With r2SCAN meta-GGA, we obtain for InGa2P3 (I-4m2) (at 8 GPa) a lowest optical phonon at the zone centre (negative if imaginary) of 68.67 cm⁻¹, a mean lattice thermal conductivity at 300 K of 49.19 W/(m K), a lattice thermal conductivity across the c axis at 300 K of 56.32 W/(m K) and a mean lattice thermal conductivity at 300 K with a single isotope of each element of 51.55 W/(m K).
With WC+SOC, we obtain for rhombohedral BaCaPI (R3m) a calculated band gap of 1.38 eV.